First-principles data

With GGA-PBEsol, we obtain for Sn migration by the interstitial mechanism in 4H-SiC [P63mc] (path: the lowest for long-range travel within one plane, charge 0) (remark: depends on the cell's size; not checked against measurements) a lowest principal component of the activation elastic dipole tensor, transition state minus the orientation average of the ground state (positive if the crystal expands) of -19.0 eV, an intermediate principal component of the activation elastic dipole, saddle point minus orientation-averaged ground state (positive if it expands the crystal) of -12.0 eV and a max. principal value of the migration dipole tensor, transition state minus orientational average of the ground state (> 0 for expansion) of 31.7 eV.
Calculations on Fe migration by the interstitial mechanism in HfZrO4 [Pc] (an ordered alloy, path: the lowest for long-range travel along one line, charge +3) with HSE (remark: a change of spin could lower the barrier; a rival form or path lies close; the supercell may bias an open shell's anisotropy; not checked against measurements) yield a lowest principal component of the activation elastic dipole tensor, transition state minus the orientation average of the ground state (positive if the crystal expands) of -18.9 eV, an intermediate principal component of the activation elastic dipole, saddle point minus orientation-averaged ground state (positive if it expands the crystal) of -5.2 eV and a max. principal value of the migration dipole tensor, transition state minus orientational average of the ground state (> 0 for expansion) of 16.2 eV.
Calculations on Zr$_{i}$ migration in GaN (path: the lowest for long-range travel within one plane, charge +2) with r²SCAN (remark: a rival form or path lies close; a doubtful electronic state; not checked against measurements) yield a lowest principal component of the activation elastic dipole tensor, transition state minus the orientation average of the ground state (positive if the crystal expands) of -5.2 eV, an intermediate principal component of the activation elastic dipole, saddle point minus orientation-averaged ground state (positive if it expands the crystal) of -0.5 eV and a max. principal value of the migration dipole tensor, transition state minus orientational average of the ground state (> 0 for expansion) of 6.2 eV.
Calculations on Br$_{i}$ migration in cubic diamond (C) (path: the lowest for long-range travel, charge -1) with HSE (remark: depends on the cell's size; the same calculation in r2SCAN missed its lab check) yield a lowest principal component of the activation elastic dipole tensor, transition state minus the orientation average of the ground state (positive if the crystal expands) of -41.2 eV, an intermediate principal component of the activation elastic dipole, saddle point minus orientation-averaged ground state (positive if it expands the crystal) of 5.1 eV and a max. principal value of the migration dipole tensor, transition state minus orientational average of the ground state (> 0 for expansion) of 21.4 eV.
With r²SCAN, we obtain for vacancy-mediated La diffusion on the Al sublattice in AlN (path: the lowest for long-range travel within one plane, charge -3) (remark: not checked against measurements) a lowest principal component of the activation elastic dipole tensor, transition state minus the orientation average of the ground state (positive if the crystal expands) of -8.0 eV, an intermediate principal component of the activation elastic dipole, saddle point minus orientation-averaged ground state (positive if it expands the crystal) of -3.9 eV and a max. principal value of the migration dipole tensor, transition state minus orientational average of the ground state (> 0 for expansion) of 17.1 eV.
Calculations on S$_{i}$ migration in sapphire (Al$_{2}$O$_{3}$) (path: the lowest for long-range travel, charge -2) with HSE (remark: a rival form or path lies close; not checked against measurements) yield a lowest principal component of the activation elastic dipole tensor, transition state minus the orientation average of the ground state (positive if the crystal expands) of -10.3 eV, an intermediate principal component of the activation elastic dipole, saddle point minus orientation-averaged ground state (positive if it expands the crystal) of -4.6 eV and a max. principal value of the migration dipole tensor, transition state minus orientational average of the ground state (> 0 for expansion) of 5.8 eV.
Calculations on vacancy-mediated B diffusion on the Si sublattice in Si (path: the lowest for long-range travel, charge 0) with GGA-PBEsol (remark: a rival form or path lies close; the same calculation in r2SCAN missed its lab check) yield a lowest principal component of the activation elastic dipole tensor, transition state minus the orientation average of the ground state (positive if the crystal expands) of -16.4 eV, an intermediate principal component of the activation elastic dipole, saddle point minus orientation-averaged ground state (positive if it expands the crystal) of -8.6 eV and a max. principal value of the migration dipole tensor, transition state minus orientational average of the ground state (> 0 for expansion) of 2.0 eV.
Calculations on Ca$_{i}$ migration in ferroelectric orthorhombic HfO$_{2}$ (path: the lowest for long-range travel along one line, charge +2) with HSE (remark: depends on the cell's size; a rival form or path lies close; not checked against measurements) yield a lowest principal component of the activation elastic dipole tensor, transition state minus the orientation average of the ground state (positive if the crystal expands) of -10.3 eV, an intermediate principal component of the activation elastic dipole, saddle point minus orientation-averaged ground state (positive if it expands the crystal) of 5.1 eV and a max. principal value of the migration dipole tensor, transition state minus orientational average of the ground state (> 0 for expansion) of 29.4 eV.
Calculations on Be$_{i}$ migration in monoclinic Ga$_{2}$O$_{3}$ (path: the lowest for long-range travel along one line, charge +2) with r²SCAN (remark: not checked against measurements) yield a lowest principal component of the activation elastic dipole tensor, transition state minus the orientation average of the ground state (positive if the crystal expands) of -1.5 eV, an intermediate principal component of the activation elastic dipole, saddle point minus orientation-averaged ground state (positive if it expands the crystal) of 1.7 eV and a max. principal value of the migration dipole tensor, transition state minus orientational average of the ground state (> 0 for expansion) of 6.0 eV.